Simulation summary

formula; space group; theory; static dielectric constant κ
MgTa2N4; Cmcm; r2SCAN; 227
barium calcium fluoroborate (BaCa(BO3)F); Cm; r2SCAN; 13
La2CuFeO6; C2/m; r2SCAN+U and HSE06; 30
AuAl5Te8; P-42m; r2SCAN and r2SCAN+rVV10; 10